Simulation summary

HgCr2S4 [Fd-3m] / HSEsol (remark: without LO-TO splitting) / highest optical phonon frequency at Γ 398 1/cm